First-principles data

r2SCAN gives Ti2ZnAl (P4/mmm) (remark: the magnetic order is undecided) a magnetic moment of 0.49 μB/atom.